Simulation summary

## InGaZnO4 (amorphous, low density, 5.53 g/cm³), O atom (bonded to 2 In, 1 Ga and 1 Zn; 3.11 Å from the defect) at interstitial H (charge -1; as H on metal; nearest metals In at 1.7 Å, Ga at 2.9 Å, In at 2.9 Å, Ga at 3.4 Å and Ga at 3.5 Å)
LAK on r²SCAN geometries results
remark: such values missed their lab check; a learned potential made the glass; usually not the lowest form at this charge; includes a lasting rearrangement of the glass
C_Q (e²qQ/h) of ¹⁷O: -3.53 MHz